a Ga dangling bond (backed by three N) with added Cl near the interface of SiO2 on the polar faces of Al0.25Ga0.75N, 0.5 Å into the Al0.25Ga0.75N from interface 1, the metal face, (0001), of Al0.25Ga0.75N against SiO2 by HSE (remark: one site in one model; the site was built around H, so may be tight; a lower structure may be missing; the passivant also bonds to other atoms; not checked against measurements) -> Cl binding energy at fixed charge state q = 0 (free-atom reference, positive = bound) 4.43 eV, E_b vs. free Cl atom (E_F = E_V of Al₀.₂₅Ga₀.₇₅N, positive when bound) 1.27 eV, E_b vs. free Cl atom (E_F = E_v + E_g/2 in Al₀.₂₅Ga₀.₇₅N, > 0 if bound) 3.13 eV, E_bind(Cl) (isolated-atom reference, exothermic positive, E_F = E_CBM of Al₀.₂₅Ga₀.₇₅N) 4.38 eV
an O vacancy with added Cl near the interface of orthorhombic HfO2(100) on amorphous SiO2, 0.7 Å into the orthorhombic HfO2 from interface 1 by HISS (remark: one site in one model; a lower state of another sort isn't counted; not checked against measurements) -> binding energy (positive if bound) relative to a free Cl atom (Fermi level at the VBM of orthorhombic HfO2) -1.75 eV, binding energy (positive if bound) relative to a free Cl atom (Fermi level at mid-gap of orthorhombic HfO2) 1.71 eV